Formula & Space group & Case & Method & Remark & Result \\
\hline
H$_2$ on NH/Ru(0001) at a precoverage of 9.8 NH/nm² & - & lateral cell area: 1.02 nm² & rev-vdW-DF2 & this method missed its lab check on clean surfaces & chemisorption or physisorption energy (negative if bound) -0.10 eV \\
TaB2 & P6/mmm & Ni migration by the interstitial mechanism & PBEsol on r2SCAN geometries & not checked against measurements & energy of the true interstitial relative to the lowest-energy configuration, in which it occupies a host site 2.72 eV \\
C at the Ta Σ3 (111) symmetric tilt GB with [1$\bar{1}$0] tilt axis (bcc) & - & lowest-energy interstitial site, one solute atom per 0.76 nm² & r²SCAN & this method missed its lab check & segregation energy relative to an interstitial site in bulk Ta (negative = favorable segregation) -0.82 eV \\
gaseous Ta(NEt2)2 & - & name: bis(diethylamido)tantalum & G0W0@ωB97X-D3(BJ)//ωB97X-D3(BJ) & not checked against measurements & ionisation energy of occupied level 1, counted from the highest, degenerate levels grouped 5.5 eV; ionisation energy of occupied level 2, counted from the highest, degenerate levels grouped 5.8 eV; ionisation energy of occupied level 3, counted from the highest, degenerate levels grouped 6.1 eV; ionisation energy of occupied level 4, counted from the highest, degenerate levels grouped 8.3 eV; ionisation energy of occupied level 5, counted from the highest, degenerate levels grouped 8.9 eV; ionisation energy of occupied level 6, counted from the highest, degenerate levels grouped 11.0 eV \\
HfO$_4$Zr & Pc, No. 7 & $\mathrm{Y_{Hf}}$ center, polar orthorhombic phase, Hf and Zr in alternate (001) planes, charge +1, spin 1, about C1 symmetry, nucleus: Zr with 7 O at 2.06 to 2.24 Å, 4.21 Å from the atom with the most spin & DD-PBE0 on HSE06 geometries & a lower, rearranged state exists; the defect's images may have set the spin's place; the isotropic part is numerically unsure by about 3 MHz; the isotropic part lacks core polarization & ⁹¹Zr Fermi contact term A$_{iso}$ 5.88 MHz \\
α-quartz O$_2$Si & - & ($\mathrm{Ge_{Si}}$–$\mathrm{V_{O}}$) defect complex, total magnetization (μB): 1 for q = -1, 0 for q = -2 & r²SCAN & the same atoms are lower as another defect; this method missed its lab check & E(-/2-) - E$_{VBM}$ 6.42 eV; E$_{CBM}$ - E(-/2-) 0.18 eV \\
a Si dangling bond (backed by two Si and one Ge) with added O near the interface of SiO2 on Si0.5Ge0.5(001) strained to Si & - & 0.8 Å into the Si0.5Ge0.5 from interface 2 & r²SCAN & one site in one model; the site was built around H, so may be tight; a lower structure may be missing; the passivant also bonds to other atoms; not checked against measurements & ΔE$_{rxn}$ for passivation at E$_F$ = (E$_C$ + E$_V$)/2 of Si$_{0.5}$Ge$_{0.5}$ (molecular O$_2$ reservoir, negative = exothermic) -3.53 eV; passivation reaction energy (negative if exothermic) from H2O, releasing H2 (Fermi level at mid-gap of Si0.5Ge0.5) -1.04 eV \\
amorphous In-Ga-Zn oxide (In:Ga:Zn = 1:4:1) & - & O atom (bonded to 3 Ga; 3.46 Å from the defect) at an O vacancy holding two H (charge +2; as one H on metal and a hydroxyl; the missing O was bonded to 2 Ga and 1 Zn; nearest metals Ga at 1.8 Å, Ga at 1.9 Å, Zn at 2.6 Å, Ga at 2.9 Å and Ga at 3.7 Å) & LAK on r2SCAN geometries & such values missed their lab check; a learned potential made the glass & ¹⁷O NMR quadrupolar coupling parameter C_Q 5.61 MHz \\
amorphous In-Ga mixed oxide with a molar In-to-Ga ratio of 1:2 & - & O atom (bonded to 4 Ga at 1.95 to 2.12 Å), melt-quench model no. 5, without defects & HSE06 on r2SCAN geometries & such values missed their lab check; a learned potential made the glass; the sign means little, as η is near 1 & ¹⁷O NMR quadrupolar coupling parameter C_Q -2.91 MHz \\
surface reaction CH$_2$CCH$_2$* → CH$_2$CCH* + H* over η2-CuAl(001) (Al/Cu termination, b < c < a setting) & - & - & rev-vdW-DF2 & this method missed its lab check & forward activation barrier from the adsorbed reactant 1.68 eV; E$_{TS}$ relative to the gas-phase reactant -0.70 eV \\
amorphous In-Ga-Zn-O (In:Ga:Zn = 2:1:3) & - & O atom (bonded to 2 In and 1 Ga; to 2 In, 1 Ga and 1 Zn without the defect; 2.74 Å from the defect) at an O vacancy (charge 0; the missing O was bonded to 1 Ga and 2 Zn; nearest metals Ga at 1.4 Å, Zn at 1.5 Å, Zn at 2.1 Å, Zn at 3.1 Å and In at 3.5 Å) & r²SCAN & such values missed their lab check; a learned potential made the glass & ¹⁷O NMR quadrupolar coupling parameter C_Q 4.38 MHz; EFG asymmetry parameter η 0.70 \\
cleavage of the Al–CH$_3$CH(CH$_2$)CH$_3$ bond in Al(CH$_3$CH(CH$_2$)CH$_3$)(acac)* to form Al(acac)* and CH$_3$CH(CH$_2$)CH$_3$* on Al/Ru-terminated RuAl(110) & - & acac: acetylacetonate & harmonic transition-state theory on rev-vdW-DF2 & this method missed its lab check on barriers & log10 of the rate constant of the forward reaction in s⁻¹ at 200 °C 2.0; log10 of the rate constant of the forward reaction in s⁻¹ at 300 °C 4.2; log10 of the rate constant of the forward reaction in s⁻¹ at 400 °C 5.7; log10 of the reverse rate constant in s⁻¹ at 300 °C, per site at unit coverages 4.2 \\
RhAl & Pm-3m & dissolved K, rich limits set by the pure elements or spontaneous vacancies, ignoring other compounds & optB86b-vdW on r2SCAN geometries & the same calculation in r2SCAN missed its lab check; may not be converged with the cell's size; this route is in doubt & equilibrium E$_a$ for Rh-vacancy-assisted diffusion from the ground-state site, Rh-rich 8.04 eV; equilibrium activation energy Q for diffusion via Rh vacancies in the Al-rich limit, measured from its lowest-energy site 2.91 eV \\
bare (001)-oriented monoclinic HfO$_2$ surface & - & ordered monolayer of the thiol C11H22S (R-SH → RS* + H*, R = undec-10-enyl, H* on a surface anion), packing density 3.79 molecules/nm², 1 per supercell & rev-vdW-DF2 & this kind of calculation missed its lab check; such tilts were far too large & tilt angle of the tails relative to the surface normal 48 degrees \\
amorphous In-Ga mixed oxide with a molar In-to-Ga ratio of 2:1 & - & O atom (of a hydroxyl; neighbours In at 2.17 Å (which has 6 O), In at 2.20 Å (6 O), In at 2.44 Å (6 O); H at 1.020 Å; 1.02 Å from the defect) at interstitial H (charge +1; as a hydroxyl; nearest metals In at 2.5 Å, In at 2.6 Å, In at 2.8 Å, Ga at 2.8 Å and In at 3.1 Å), 1 eV broadening applied, energy calibrant: measured ZnO peak & LAK with a full core hole on r2SCAN geometries & not checked against measurements; a learned potential made the glass & maximum cross-section σ$_{max}$ of the 1st of 2 O K-edge absorption peaks 0.96 Mb; peak absorption cross section at the oxygen K edge (2nd peak out of 2) 1.54 Mb \\
amorphous In-Ga-Zn-O (In:Ga:Zn = 1:1:4) & - & O atom (bonded to 2 In and 2 Zn; 4.00 Å from the defect) at an O vacancy holding one H (charge -1; as H on metal; the missing O was bonded to 1 Ga and 2 Zn; nearest metals Ga at 1.6 Å, Zn at 1.7 Å, Zn at 2.3 Å, Zn at 3.1 Å and Zn at 3.2 Å) & r²SCAN & such values missed their lab check; a learned potential made the glass; metals trap two of the electrons, and in HSE06 such forms are almost never as stable as charge +1 & ¹⁷O NMR quadrupolar coupling parameter C_Q 3.67 MHz; EFG asymmetry parameter η 0.55 \\
amorphous In-Zn mixed oxide with a molar In-to-Zn ratio of 1:5 & - & Zn atom (bonded to 4 O at 1.92 to 2.00 Å) (the lower in coupling of 2 such), melt-quench model no. 5, without defects & HSE06 on r2SCAN geometries & such values missed their lab check; a learned potential made the glass & ⁶⁷Zn NMR quadrupolar coupling parameter C_Q -16.5 MHz \\
hydroxylated α-Al$_2$O$_3$(0001) surface with 15.3 bridging OH groups per nm² & - & N atom (in C4H13N2Si; bonded to 2 C and Si; accepting an H bond from O; one of 2 alike) of the adsorbed product of the step O-H* + SiH(NMe2)3 → O-SiH(NMe2)2* + HNMe2, adsorbate coverage of 0.73 per nm² & r2SCAN on r2SCAN+rVV10 geometries & the product may have lower forms & peak-to-peak variation of the initial-state nitrogen 1s shift among like atoms 0.07 eV \\
amorphous InGaZn$_4$O$_7$ with an amorphous Al$_2$O$_3$ overlayer & - & O atom (bonded to 2 Zn at 1.97 to 2.09 Å and 1 In at 2.18 Å; 3.8 Å from the defect's centre; 6.9 Å into the amorphous InGaZn4O7 from the interface) at N on O's site with added H (charge 0; 6.8 Å into the amorphous InGaZn4O7 from the interface) in a stack & r2SCAN ΔSCF on HSE06 geometries & atoms' shifts narrowly missed their lab check; one small model of the interface; includes a wider rearrangement of the stack & change in the same atom's O 1s binding energy on introducing the defect -0.06 eV \\
amorphous In-Ga-Zn-O (In:Ga:Zn = 3:1:1) & - & O atom (bonded to 4 In; 3.44 Å from the defect) at an O vacancy holding two H (charge +2; as one H on metal and a hydroxyl; the missing O was bonded to 1 In and 2 Ga; nearest metals Ga at 1.9 Å, Ga at 2.2 Å, In at 2.8 Å, In at 3.4 Å and In at 3.5 Å) & r²SCAN & such values missed their lab check; a learned potential made the glass & ¹⁷O NMR quadrupolar coupling parameter C_Q 1.50 MHz; EFG asymmetry parameter η 0.68 \\
SiH2I2 adsorbed on Si-terminated tetragonal MoSi2(112) precovered with 3.6 (Cp) per nm² & - & lateral cell area: 1.65 nm² & rev-vdW-DF2 & the search may have missed a lower arrangement of the layer & longest I-Si bond length in the adsorbate 2.46 angstrom; d(Si–H) in the adsorbate 1.49 angstrom \\
layered hexagonal (held flat) AlN with Mg on 8.33% of the cation sites and Hf on 8.33% of the cation sites & - & clamped to the wurtzite phase's (0001) plane at 0% biaxial strain, one quasi-random Al40Mg4Hf4N48 cell & r2SCAN+rVV10 & - & effective coordination of Al atoms 3.5; mean bond length at Al sites 1.836 angstrom; effective coordination of Mg atoms 4.1; mean bond length at Mg sites 1.987 angstrom; effective coordination of Hf atoms 4.3; mean bond length at Hf sites 2.012 angstrom \\
amorphous In-Zn mixed oxide with a molar In-to-Zn ratio of 2:1 & - & Zn atom (bonded to 4 O; to 5 O without the defect; 2.64 Å from the defect) at an O vacancy (charge 0; the missing O was bonded to 3 In and 1 Zn; nearest metals In at 1.2 Å, In at 2.2 Å, In at 2.4 Å, Zn at 2.6 Å and In at 3.6 Å) & LAK on r2SCAN geometries & such values missed their lab check; a learned potential made the glass; it may ionize in a larger cell & ⁶⁷Zn NMR quadrupolar coupling parameter C_Q 28.4 MHz \\
amorphous CaMgSi2O6 & - & reaction Si-O + NH3 → Si-NH2 + H-O of one molecule with one Si-O bond, at one 1.6 Å bond picked as typical, with the attacked Si bonded to 4 O, and the leaving O to 1 Si, 1 Mg and 1 Ca at angles of 118° and 144° to the bond & PBE0-D3(BJ) on r2SCAN+rVV10 geometries & barely checked against measurements; a learned potential made the glass; other bonds change too; probably about 0.2 eV too low, to judge by coupled cluster on molecules; the search is unsure in glasses with a metal; leaves out any barrier to the bond's final parting & E$_{TS}$ (vs. free gas + empty glass) 1.96 eV \\